Computed values

Calculations on the reaction AlH(CH3)2* → Al(CH3)2* + H* on Al-terminated RuAl(100) precovered with 3.1 (Cp) per nm² (1.61 nm² cell) with RPBE//rev-vdW-DF2 (remark: any barrier to entering the layer is left out) yield an apparent activation barrier, referenced to the gas-phase reactant of 1.01 eV.
Calculations on single-layer α-In2Se3-structured Al2Se2Te with atomic planes Se/Al/Se/Al/Te from the bottom up (relaxed from a polar start, fourfold metal below and sixfold above) with DFT-PBEsol (remark: not checked against measurements) yield an energy of the valence band top measured from the vacuum level above of -5.106 eV and a CBM energy referenced to the top-surface vacuum level of -4.880 eV.
With rev-vdW-DF2, we obtain for the band of the bend of OH bonded to Ga and In (the higher in wavenumber of 2 such; one mode per cell) at the reacting site before the step O-H* + O-HfCl3* → (O)2HfCl2* + HCl (earlier: HfCl4 binds at O-H and loses Cl as HCl) on a-InGaZnO4 (6.9 OH/nm²) (1.2 nm² cell) (remark: not checked against measurements; one small patch, and a learned potential made the glass) an integrated IR absorption intensity per cell, polarised along the surface normal of 7.8 km/mol.
With DFT-r2SCAN, we obtain for an O vacancy near the interface of HfO2/SiO2 on Si(001) (0.1 Å into the amorphous HfO2 from interface 3, the second interface of SiO2 with HfO2, at a site bonded to 2 Hf + 1 Si) (remark: one site in one model; shallow levels aren't counted) a stable charge state throughout the Si band gap of 0.00 e.
With LAK with a full core hole on r2SCAN geometries, we obtain for an O atom (neighbours Ga at 1.87 Å (which has 4 O), Ga at 1.87 Å (4 O), Zn at 1.92 Å (4 O); 3.9 Å from the defect) at an O vacancy (charge 0; the missing O was bonded to 3 Ga; nearest metals Ga at 1.4 Å, Ga at 2.2 Å, Ga at 2.8 Å, Zn at 3.3 Å and Ga at 3.3 Å) in amorphous Ga-Zn-O with Ga:Zn = 2:1 (1 eV broadening, energy scale calibrated to ZnO's measured peak) (remark: such values missed their lab check; a learned potential made the glass) an oxygen K-edge XAS onset (0.25 Mb cross-section threshold) of 532.50 eV, a center of mass of the O K-edge XAS spectrum between 528 and 548 eV of 538.77 eV, a X-ray absorption peak energy Ep (O K edge, 1st of 4 peaks) of 533.5 eV, an O K-edge absorption peak energy (2nd of 4 peaks) of 534.9 eV, an E_peak (O K-edge absorption, peak 3 of 4) of 537.1 eV and an O K-edge XAS peak position (4th of 4 peaks) of 540.6 eV.
With DFT-r2SCAN, we obtain for InP (indium phosphide) (P63mc, no. 186) (wurtzite structure, in shear on (0001) along [1-100], other stresses relaxed) a d(In–P) of the most stretched bond at shear strain γ = 17.5% of 2.594 Å, a d(In–P) of the most stretched bond at shear strain γ = 21% of 2.611 Å, a d(In–P) of the most stretched bond at shear strain γ = 24.5% of 2.629 Å, a d(In–P) of the most stretched bond at shear strain γ = 28% of 2.652 Å, a d(In–P) of the most stretched bond at shear strain γ = 31.5% of 2.685 Å and a d(In–P) of the most stretched bond at shear strain γ = 35% of 2.733 Å.
Calculations on gaseous AuMe(NH3) (name: ammine(methyl)gold) with binary-encounter-Bethe (BEB) theory on G0W0 levels//ωB97X-D3(BJ) (remark: not checked against measurements) yield a rate coefficient for ionization by electron impact (Maxwell–Boltzmann distribution, k_BT_e = 2 eV) of 8.1e-16 m³/s, a rate coefficient for ionization by electron impact (Maxwell–Boltzmann distribution, k_BT_e = 3 eV) of 5.2e-15 m³/s, a rate coefficient for ionization by electron impact (Maxwell–Boltzmann distribution, k_BT_e = 5 eV) of 2.8e-14 m³/s and a rate coefficient for ionization by electron impact (Maxwell–Boltzmann distribution, k_BT_e = 10 eV) of 1.2e-13 m³/s.
Calculations on polar orthorhombic Hf0.5Zr0.5O2 (space group 29) with cation-site Ag at 6.25% and compensating O vacancies on 4.69% of the O sublattice (stress-free, one quasi-random Hf15Zr15Ag2O61 cell, lowest unconstrained path found for polarization reversal in 32 formula units) with DFT-r2SCAN (remark: not checked against measurements; its saddle is one of uniform reversal) yield an energy barrier for polarization reversal of 13.7 meV per formula unit.
With PBEsol on r2SCAN geometries, we obtain for a zinc atom occupying a molybdenum lattice site in Mo2C (molybdenum carbide) (Pbcn, no. 60) (rich limits set by the pure elements or spontaneous vacancies, ignoring other compounds) (remark: not checked against measurements) a heat of solution of bulk zinc at the Mo-rich limit of 1.73 eV and a heat of solution of bulk zinc at the C-rich limit of 1.43 eV.
With TASK on r2SCAN+rVV10 geometries, we obtain for MoTe2 (2H polytype, P63/mmc) containing 4.1×10²⁰ Br atoms per cm³ on 1.56% of its Te lattice sites (bulk layered crystal, periodic array of neutral dopants, at the undoped r2SCAN+rVV10 lattice, site symmetry 3m, no spin-orbit coupling) (remark: not checked against measurements; another form is close in energy, and other methods may prefer it) a magnetic moment per impurity atom of 0.73 μ_B, a local magnetic moment of Br of 0.01 μ_B and a magnetic moment on the ligands of Br of 0.82 μ_B.
With r2SCAN+rVV10//rev-vdW-DF2, we obtain for AlH(CH3)(ads) on (Al,Sc)-terminated Al3Sc(111) with CH3(ads) already present at 8.6 nm⁻² (1.16 nm² cell) (remark: the same calculation in rev-vdW-DF2 missed its lab check on clean surfaces; the layer rearranges into a higher form than its reference, and a lower one may exist; an adsorbed state may be short-lived) a coverage-induced change in adsorption energy from the clean surface (positive if weaker) of 1.68 eV.
With binary-encounter-Bethe (BEB) theory on G0W0 levels//ωB97X-D3(BJ), we obtain for gaseous MoBr(CO) (name: bromo(carbonyl)molybdenum) (remark: not checked against measurements) a 10 eV total electron ionisation (EI) cross-section of 0.396 Å², a 12 eV total electron ionisation (EI) cross-section of 1.74 Å², a 15 eV total electron ionisation (EI) cross-section of 3.92 Å², a 20 eV total electron ionisation (EI) cross-section of 6.85 Å², a 30 eV total electron ionisation (EI) cross-section of 10.6 Å² and a 50 eV total electron ionisation (EI) cross-section of 13.2 Å².
With transition-state theory on RPBE//r2SCAN+rVV10, we obtain for the etch step (*O)SiF3 + HF(g) → *OH + SiF4(g) (HF breaking the last Si-O back bond; once the site has reacted with 2 HF) on amorphous SiO2 surface with an OH density of 4.1 nm⁻² (at a site where one Si atom starts bonded to F at 1.56, F at 1.57, F at 1.57, O at 1.60 Å, 1.45 nm² cell) (remark: r2SCAN+rVV10 missed its lab check on barriers; a lower path may exist; one patch of a glass that a learned potential made; one site of one small amorphous model; the surface is metastable, as it has a lower form) a base-10 logarithm of the forward rate constant in s⁻¹ at 25 °C, with the adsorbed state as the initial state of -9.3 and a base-10 logarithm of the forward rate constant in s⁻¹ at 250 °C, with the adsorbed state as the initial state of -0.1.
With RPBE on r2SCAN geometries, we obtain for substitutional In on the W site in amorphous Ru46W28N26 (mean over sites) (remark: not checked against measurements; a learned potential made the glass; some hops end in hardly any well; only 2 sites gave a value; sites were chosen for an easy hop of the host's atom) a vacancy-mediated migration barrier into an adjacent W vacancy of 1.68 eV.
Calculations on the band of the antisymmetric Si-H stretch of SiH3 bonded to Si (2 modes per cell) at the reacting site after the step SiH3Cl(g) → SiH3* + Cl* (at the two atoms of one dimer (bare Si and bare Si)) on otherwise H-covered Si(001)-2×1 (2.4 nm² cell) with DFT-PBEsol (remark: the product may have lower forms) yield a harmonic freq. (intensity-weighted avg.) of 2153 cm-1.
Calculations on a scandium atom occupying a zirconium lattice site in HfZrO4 (hafnium zirconium oxide) (Cmmm, no. 65) (with the pure elements as reservoirs) with rev-vdW-DF2 with HSE06 band edges (remark: not checked against measurements) yield a ΔHf (EF = E_VBM + Eg/2) of 0.47 eV and an equilibrium charge state for a mid-gap Fermi level of -1 e.
Calculations on t-phase ZrO2 (P42/nmc) doped with 12.5% V (cation-site basis) and 6.25% N (anion-site basis) (stress-free, one quasi-random Zr28V4O60N4 cell) with DFT (LDA) (remark: the same calculation in r2SCAN+rVV10 missed its lab check; the polar phase is strongly distorted; a more distorted form of the stress-free polar phase is lower; the tetragonal cell is distorted, and is tetragonal only on average) yield a ΔE relative to the polar Pca2_1 phase of -23.8 meV per formula unit.
Calculations on one NH3 molecule in BSG (Si30B8O72, B:Si = 4:15) (at one cell's lowest site, centred 2.09 Å from the nearest atom of the undisturbed glass, closest contact N to B 1.65 Å, at rest) with r2SCAN+rVV10 (remark: the glass is a bond-switching model) yield a q_Bader(molecule) of 0.08 e, a maximum intramolecular bond distance of 1.027 Å, a displacement of the most displaced atom of the amorphous host of 0.38 Å and a deformation energy of the glass of 1.29 eV.
Calculations on gaseous ZrCl4(NCMe)⁻ (doublet, rearranged, anion of: (acetonitrile)tetrachlorozirconium) with ωB97X-D3(BJ) yield a zero-point energy of 1.395 eV.
Calculations on Be-Si co-doped wurtzite GaN with 4.17% Be and 4.17% Si on the cation sites (stress-free, one quasi-random Ga44Be2Si2N48 cell, lowest unconstrained path found for polarization reversal in 48 formula units) with r2SCAN+rVV10 yield a V‡ per cation site of 22.65 Å^3, a c/a ratio at the transition state of 1.650 and a calculated E_gap (at the transition state) of 2.38 eV.
With DFT-r2SCAN, we obtain for a pair made of a bismuth substitutional and a sulfur substitutional in diamond-cubic Ge (at the measured lattice, charge -1, Cs symmetry, atom: the defect's S, with 2 Ge as neighbours) a largest wavenumber from the one-atom partial Hessian (rest of the lattice frozen) of 339 cm-1, an Einstein wavenumber along the intermediate principal axis (all other atoms fixed) of 215 cm-1 and a ν̃_E (softest axis, all other atoms fixed) of 163 cm-1.
Calculations on a Ga dangling bond (backed by three N) with added SH near the interface of Si3N4 on the polar faces of GaN (0.6 Å into the GaN from interface 1, the Ga face, (0001), of GaN against Si3N4) with DFT-HSE06 (remark: one site in one model; the site was built around H, so may be tight; a lower structure may be missing; the passivant also bonds to other atoms; a nearby site is lower; a lower state of another sort isn't counted; its depth differs with its charge; not checked against measurements) yield an E_bind (> 0 for bound) with respect to free SH•, EF at VBM(GaN) of 0.82 eV.
Calculations on oxygen-vacancy–selenium complex near the interface of an amorphous SiO2 film on amorphous InGaZnO4 (0.8 Å into the amorphous InGaZnO4 from interface 1) with HISS (remark: one site in one model; a lower structure may be missing; includes a wider rearrangement of the stack; not checked against measurements) yield a passivation reaction energy (negative if exothermic) exchanging atoms with trigonal Se (Fermi level at mid-gap of amorphous InGaZnO4) of 0.84 eV and a passivation reaction energy (negative if exothermic) from H2Se, releasing H2, Fermi level at mid-gap of amorphous InGaZnO4 of 0.87 eV.
Calculations on tetragonal (P42/nmc) Hf0.5Zr0.5O2 co-doped with 6.25 at.% Ga and 6.25 at.% P (cation basis) (stress-free, one quasi-random Hf14Zr14Ga2P2O64 cell) with DFT-HSE06 (remark: not checked against measurements; the tetragonal cell is distorted, and is tetragonal only on average) yield an average ion-clamped dielectric constant ε∞ of 4.39.